| Compound | Symmetry | Case | Functional | E_vac − EF [eV] |
|---|---|---|---|---|
| Sc2Fe3Al | P63/mmc | (10-11) surface, ending in Al over ScFe | DFT (r2SCAN) | 3.45 |